DFT results

With PBE, we obtain for lanthanum tantalate (LaTaO4) (P4/mmm) (lattice fixed to that of LuTaO4) a hole effective mass mh* harmonically averaged over directions of 1.168 m_e. Calculations on Au2MgSiS4 (I-42m) (at 4 gigapascals) with r²SCAN yield a hole effective mass mh* harmonically averaged over directions of 0.455 m_e. With PBEsol, we obtain for ordered Ba0.5Sr0.5HfO3 (Amm2) a hole effective mass mh* harmonically averaged over directions of 0.858 m_e. Calculations on BaSrIn2O5 (Cc) (uniaxial [100] strain of +1.5%, laterally clamped) with r²SCAN (remark: doubtful) yield a hole effective mass mh* harmonically averaged over directions of 0.721 m_e.